Computed values

At the AM05 level, InGa2Sb3 (Imm2, No. 44) shows an elastic Debye temperature θD of 235.8 K. According to r2SCAN+D3(BJ), W2SnS3Se3 (Cm, No. 8) (ε_biax = -1.6% in the (001) plane) has a theoretical band gap of 0.58 eV. According to DFT-PBEsol, ordered ZnS0.75Te0.25 (P3m1, No. 156) has an elastic stiffness coefficient c33 of 131.5 GPa, an elastic stiffness coefficient c44 of 25.13 GPa, a Poisson's ratio from the Hill-averaged bulk and shear moduli of 0.304, a longitudinal wave speed cL in a polycrystal of 4.792 km s⁻¹, a S-wave velocity of the polycrystalline material of 2.541 km s⁻¹ and an elastic Debye temperature θD of 305.2 K. At the HISS level, BeB2C2 (Pnnm, No. 58) shows a volume per atom of 7.4 Å^3/atom. At the DFT (r2SCAN) level, NbRh2Al3 (P4/mmm) (-2% biaxial strain in the (001) plane) shows an ε⊥ (normal to the (001) plane) of 2.243 %. According to DFT (r2SCAN), NaLi2Sb (Fm-3m, No. 225) has a mixing energy relative to Li3Sb and Na3Sb in the Fm-3m structure of -27.39 meV/atom. At the HISS+SOC level, ordered BaSe0.25Te0.75 (Pmmm, No. 47) (pressure: 3 GPa) shows a theoretical band gap of 2.14 eV. According to DFT-PBEsol, K4H4TeSSe2 (Cm, No. 8) has an ε(0) of 7.0.